First-principles data

## GaAlP2 in Pmc21, (010) surface, 13.3 Å film
PET-OMAD-S (machine-learned potential) results
surface formation energy: 0.91 J m⁻²

## LiMg$_2$Pt in Fm$\bar{3}$m, no. 225, (110) face, film thickness 4.5 Å
SevenNet-l3i5 (machine-learned potential) results
surface formation energy: 0.66 J m⁻²

## Sn$_3$PbSe$_4$ in Pm$\bar{3}$m, no. 221
DFT (PBEsol) results
V/N: 26.8 Å³ per atom

## In$_3$Al$_2$As$_4$Sb in P1, no. 1, lead at the indium position (site 1 of 3), 1 in every 9 substituted
DFT (PBE) results
remark: doubtful: it includes the strain energy of another functional's geometry
substitution energy E$_{sub}$: 1.07 eV

## rock-salt potassium fluoride, (001) face, film thickness 5.3 Å
DFT (r2SCAN) results
ionization energy: 6.31 eV
measured: KF (Fm-3m): ionisation energy 10.44 eV (photoelectric threshold)

## In$_2$AlPAs$_2$ in Cm, no. 8, (010) face, film thickness 4.2 Å
DFT (PBE) results
mean nearest-neighbour (NN) spacing: 2.441 Å
film thickness t from the outermost nuclear positions: 2.805 Å
smallest interatomic separation: 2.344 Å

## ordered SnS$_{1.75}$Se$_{0.25}$ in P3m1, no. 156
PET-OMAD-S+D3(BJ) (machine-learned potential) results
V/N: 21.3 Å³ per atom

## YGa$_2$ in P6/mmm, no. 191, (11$\bar{2}$0) face, film thickness 8.5 Å
DFT (PBE) results
remark: doubtful
DOS within ~0.2 eV of E$_F$: 0.782 states/eV per atom